Computed values

Compound	Symmetry	Theory	Remark	Formation energy per atom [eV per atom]
NaNbS2	P-6m2	GGA-PBEsol	-	-1.32
Sn3Nb4	I4/mmm, no. 139	vdW-DF3-opt2	doubtful: it includes the strain energy of another functional's geometry	-0.12
Zr2MnIn	P4/mmm	SCAN	doubtful: it includes the strain energy of another functional's geometry	-0.27
Fe2MgCa3O9	P-3m1, no. 164	GGA-PBEsol	-	-2.12